DFT results

Al4AsN2P (P3m1), Se-for-As substitution, on 1 of 4 sublattice sites
functional: r2SCAN+SOC
substitution energy E_sub: -0.01 eV

Al4GdGe2Pt (C2/m)
functional: MACE-MPA-0 (machine-learned potential)
volume: 19.8 Å³ per atom

C2GaTa3 (P6_3/mmc)
functional: HISS
density of states within about 0.4 eV of the Fermi energy: 0.145 states/eV per atom

Cr2O3 (Immm), (010) surface, 5.8 Å thick layer
functional: PBEsol+U
remark: not the ground state; doubtful: it includes the strain energy of another functional's geometry
E_surf: 1.43 J/m^2